r²SCAN+rVV10 run on Hg7O6Cl2 (P-1) finished: theoretical E_gap = 1.7 eV
HSE06 run on PbGeTe2 (R3m) finished: theoretical E_gap = 1.1 eV
r²SCAN run on GdNaCl4 (P-1) finished: theoretical E_gap = 3.8 eV
r²SCAN+rVV10 run on Ca5Sb2Te3Cl10 (R-3m) finished: theoretical E_gap = 0.9 eV
HSE06 run on Na7NbSiSe8 (P1) finished: theoretical E_gap = 2.6 eV
an optimally tuned hybrid with spin-orbit coupling run on ordered Mg0.25Zn0.75Se (Pmn21) finished: theoretical E_gap = 3.3 eV
HSE06 run on Hg2NiPdS4 (P-1) finished: theoretical E_gap = 1.9 eV
DD-r²SCANH with spin-orbit coupling run on NbKF6 (Fm-3m) finished: theoretical E_gap = 12.6 eV
r²SCAN run on CrLaO3 (R-3c) finished: theoretical E_gap = 2.5 eV; vs measured: CrLaO3 (orthorhombic, Pnma): optical gap = 3.4 eV (optical measurement)
PBE run on Cr2Li5As4 (I-4) finished: theoretical E_gap = 0.0 eV
HSE06 run on TlHg3O2F3 (Cmc21) finished: theoretical E_gap = 2.8 eV
r²SCAN run on Lu2Se3 (Pnma) finished: theoretical E_gap = 0.8 eV
r²SCAN run on KMn2(CN2)N (P4/mmm) finished: theoretical E_gap = 1.4 eV
G0W0 with spin-orbit coupling run on AlHg3F6 (R-3m) finished: theoretical E_gap = 3.8 eV
HSE06 run on NaBH4 (F-43m) finished: theoretical E_gap = 8.0 eV
r²SCAN run on TaSc2NaC2 (P63/mmc) finished: theoretical E_gap = 0.0 eV
r²SCAN run on Ru3Hf2Si (P63/mmc) finished: theoretical E_gap = 0.0 eV
r²SCAN run on IrFeTi2 (Fm-3m) finished: theoretical E_gap = 0.0 eV
DD-r²SCANH with spin-orbit coupling run on ThRaBr6 (R-3) finished: theoretical E_gap = 6.0 eV
HSE06 run on BiSbB2O6 (P21) finished: theoretical E_gap = 5.3 eV
HSE06 run on rhombohedral RbGeBr3 finished: theoretical E_gap = 1.8 eV; vs measured: RbGeBr3 (perovskite): band gap = 2.74 eV
HSE06 run on CsC6N3 (Cmcm) finished: theoretical E_gap = 0.0 eV
r²SCANh run on TiLi4O4 (I222) finished: theoretical E_gap = 6.3 eV
HSE06 run on RhLi2F7 (P42/m) finished: theoretical E_gap = 2.1 eV